First-principles data

DFT (r2SCAN) predicts that ordered CuIn0.4Al0.6O2 in No. 12 has a ΔE_f of -1.85 eV/atom. DFT (r2SCAN) predicts that YAlO3 in Cmcm has a ΔE_f of -3.51 eV/atom. Experiment gives YAlO3 (perovskite, Pnma) a formation enthalpy of -1813.4 kJ/mol (298 K). DFT (r2SCAN) gives Si3BC3P in P3m1 a ΔE_f of -0.27 eV/atom. r2SCAN+rVV10 gives Yb4AuGa3 in Im-3m a ΔE_f of -0.70 eV/atom. vdW-DF3-opt2 gives La2TeBr2 in No. 164 a ΔE_f of -1.73 eV/atom. DFT (r2SCAN) gives MoZrP in No. 189 a ΔE_f of -1.07 eV/atom. r2SCAN+rVV10 gives Hf3CsH4Te2 in No. 123 a ΔE_f of -0.59 eV/atom. DFT (r2SCAN) predicts that Ni4ThCa in No. 191 has a ΔE_f of -0.23 eV/atom. DFT (r2SCAN) predicts that PbNbS2 in P3m1 has a ΔE_f of -1.01 eV/atom. DFT (r2SCAN) predicts that Cs2Pd2Pt in P-3m1 has a ΔE_f of -0.13 eV/atom. DFT (r2SCAN) gives LaCa4O5 in No. 139 a ΔE_f of -3.12 eV/atom. DFT (r2SCAN) gives Eu2H3Br in No. 164 a ΔE_f of -1.12 eV/atom. PBE0 gives PtZnF6 in No. 148 a ΔE_f of -1.89 eV/atom. r2SCAN+rVV10 gives PbSiO4 in Cmcm a ΔE_f of -1.94 eV/atom. HSE06+D3 gives lithium bismuthide in No. 225 a ΔE_f of -0.72 eV/atom. As measured, Li3Bi (Fm-3m) has a formation enthalpy of -234 kJ/mol. optB86b-vdW gives GaY2I2 in No. 166 a ΔE_f of -1.08 eV/atom.